crystal & case & theory & remark & integrated IR absorption intensity per cell, polarised along the surface normal [km/mol] \\
\hline
H-terminated Si(110) (apart from the reaction site) & band of the rock of SiH2 bonded to Cl and Ge (one mode per cell) at the reacting site after the step SiH2Cl2(g) → SiH2Cl* + Cl* (at two bonded surface atoms (bare Si and bare Ge)), 1.3 nm² supercell & DFT (PBEsol) & not checked against measurements; the product may have lower forms & 1.0 \\
pristine Ge(100) in the p(2×2) asymmetric-dimer structure & band of the antisymmetric C-H stretch of CH3 bonded to N (the lower in wavenumber of 2 such; one mode per cell) at the reacting site after the step Hf(NEtMe)4 → Hf(NEtMe)3* + NEtMe*, 1.3 nm² supercell & rev-vdW-DF2 & not checked against measurements; the product may have lower forms & 0.4 \\
low-cristobalite SiO2(101) (single-silanol coverage: 4.9 nm⁻²) & band of the Si-O stretch of OH bonded to Si (mixed with the motion of the slab's own bonds; the higher in wavenumber of 2 such; one mode per cell) at the reacting site before the step Al-O-H* + HfCl4 → Al-O-HfCl3* + HCl (earlier: AlMe3 monomer binds at O-H and loses Me as CH4, then H2O replaces the grafted group's Me with OH, releasing CH4 (twice)), 1.6 nm² supercell & rev-vdW-DF2 & not checked against measurements & 21 \\
β-Si3N4(0001) with 6.0 NH2 and 6.0 NH per nm² & band of the antisymmetric Si-C stretch of CH3 bonded to Si (mixed with the rock of CH3 bonded to Si; the lower in wavenumber of 2 such; one mode per cell) at the reacting site after the step N-H* + SiMe2(NMe2)2 → N-SiMe2(NMe2)* + HNMe2, 1.5 nm² cell & DFT (PBEsol) & not checked against measurements; the product may have lower forms & 0.0 \\
H2S/zb-ZnS(110) (one molecule per top-layer Zn, 1/3 dissociated into SH and H) & band of the less bonded S-H stretch of hydrogen-bonded SH2 bonded to Zn (the higher in wavenumber of 2 such; one mode per cell) at the reacting site after the step S-H* + SiMe3(NMe2) → S-SiMe3* + HNMe2, 1.2 nm² supercell & DFT (PBEsol) & not checked against measurements; the product may have lower forms & 7.6 \\
Ru(0001)-(2×2)-O (hcp hollow, 1/4 ML) & band of the skeletal bend at C bonded to three C, Pt and Ru (mixed with the rock of CH2 bonded to C and Ru; skeletal bend at CH bonded to two C and Pt; the 4th highest in wavenumber of 4 such; one mode per cell) at the reacting site after the step Pt(MeCp)Me3 → C9H15Pt* + H* (Pt(MeCp)Me3 dissociates at a C-H bond of the ring's methyl), 1.0 nm² supercell & r2SCAN+rVV10 & not checked against measurements; the product may have lower forms & 2.1 \\
amorphous InGaZnO4 surface model (OH coverage = 6.9 nm⁻²) & band of the symmetric Sn-C stretch of CH3 bonded to Sn (one mode per cell) at the reacting site after the step O-SnMe3* + H2O → O-SnMe2(OH)* + CH4 (earlier: SnMe4 binds at O-H and loses Me as CH4), 1.2 nm² supercell & r2SCAN+rVV10 & not checked against measurements; one small patch, and a learned potential made the glass; the product may have lower forms & 4.7 \\
hydroxylated m-HfO2(001) (7.6 μ-OH per nm²) & band of the O-H stretch of OH bonded to two Hf (4 modes per cell), 1.1 nm² supercell & r2SCAN+rVV10 & not checked against measurements & 44 \\